formula & system & functional & remark & common logarithm of the barrier-crossing rate coefficient in s⁻¹ at 25 °C & common logarithm of the barrier-crossing rate coefficient in s⁻¹ at 250 °C & common logarithm of the barrier-crossing rate coefficient in s⁻¹ at 600 °C \\
\hline
(110) surface of silicon with every outermost atom terminated by a single fluorine atom & etch step (*Si)SiF3 → *SiF + SiF2(g) (SiF2 leaving; once the site has reacted with 2 F2), supercell cross-section 1.25 nm² & transition-state theory on RPBE//r2SCAN+rVV10 & r2SCAN+rVV10 missed its lab check on barriers & -9.1 & 0.4 & 5.5 \\